First-principles data

HSE12s gives Li₂Cu intermetallic (I4/mmm, no. 139) a calculated band gap of 0.0 eV.

HSE06 hybrid DFT predicts that InAl4P5 (Imm2) (+6.75% shear strain between [100] and [001]) has a calculated band gap of 1.9 eV.